Calculations on a substitutional Zn impurity at the Co site in intermetallic Sc2Co3Pt in R-3m (8.33% Zn substitution) with DFT (PBEsol) yield a unit-cell parameter a of 4.826 Å, a unit-cell parameter c of 12.67 Å, a ⟨d⟩ from the doped site to its 12 NNs of 2.719 Å and a change in average atomic volume of 0.897 %.
Calculations on intermetallic YTiCu5Pd in Pmm2 with WC (remark: doubtful: it includes the strain energy of another functional's geometry) yield a mixing energy relative to YTiPd6 and YTiCu6 in the Pmm2 structure of -8.846 meV/atom.
With r2SCAN+rVV10, we obtain for orthorhombic mercury monoxide a median optical transition energy of 5.675 eV.
Calculations on a sheet of AsP3 in Pm (1L) with HSE12 (remark: doubtful) yield a valence band maximum below the vacuum level of 6.51 eV.
Calculations on MgAl23N16As8 in P3m1 with r2SCAN meta-GGA yield a unit-cell parameter a of 6.731 Å and a unit-cell parameter c of 16.91 Å.
With r2SCAN meta-GGA, we obtain for the (11-20) surface of Ta4AuC2As in P-6m2 (4.8 Å film) an E_surf of 2.40 J/m^2.
Calculations on the (010) CuGa2AsSe2 surface in Cmc21 (slab thickness = 3.4 Å) with r2SCAN meta-GGA yield a valence band maximum below the vacuum level of 5.21 eV.
Calculations on a substitutional Au impurity at the Ti site in intermetallic Ti2Rh in I4/mmm (sublattice concentration 1/18) with HSE06 hybrid DFT yield an electronic density of states near the Fermi level (within about 0.4 eV) of 0.405 states/eV per atom.
With r2SCAN meta-GGA, we obtain for the (11-20) ordered Sr0.5Ca0.5AuZn surface in P-3m1 (slab thickness = 11.3 Å) an electronic density of states near the Fermi level (within about 0.2 eV) of 0.531 states/eV per atom.
With r2SCAN+rVV10, we obtain for a neutral Cs-site vacancy in cesium lead iridium hydride CsPbIrH6 in P3m1 (72-site supercell, all Δμ = 0 relative to the elemental phases) a ΔE_f of 3.33 eV.
With DFT (PBEsol), we obtain for Zn substituting for Ga (site 2 of 3) in La2NiGa8 in Cmmm (1 in 24) an electronic density of states near the Fermi level (within about 0.4 eV) of 0.413 states/eV per atom.
Calculations on the (100) surface of Na5HCl4 in I4/mmm (5.9 Å film) with r2SCAN meta-GGA yield an E_surf of 0.40 J/m^2.